{"formula": "bare amorphous InGaZnO4", "case": "O atom (bonded to C) of intact adsorbed CO, coverage 0.86 per nm²", "xc": "PBEsol ΔSCF on r2SCAN+rVV10 geometries", "remark": "not checked against measurements; one small patch, and a learned potential made the glass; a bond of the surface opens", "O 1s binding energy shift relative to O bonded to C in gas-phase CO [eV]": -6.00}